First-principles data

ωB97X-D3(BJ) gives GeCl(OCH3)3 + CH3OH → Ge(OCH3)4 + HCl (gas-phase protonolysis) a first reactant's reacting Ge–Cl bond length of 2.15 Å, a Mayer bond order in reactant 1 of the Ge–Cl bond involved in the reaction of 1.03, a Ge partial charge in the first reactant (Hirshfeld scheme) of 0.59 e, an internuclear distance of the reacting H–O bond in the second reactant of 0.96 Å and a BO_Mayer(H–O) of the reacting bond in reactant 2 of 0.98.
ωB97X-D3(BJ) predicts that the transition state of the gas-phase ligand metathesis of MoOCl4 with GeH4 yielding MoH(O)Cl3 and GeH3Cl (via the spin-singlet route) has an interatomic distance R(Ge-Cl) of the incipient bond of 2.59 Å and a Mayer bond order (MBO) of the Ge–Cl bond being formed of 0.38.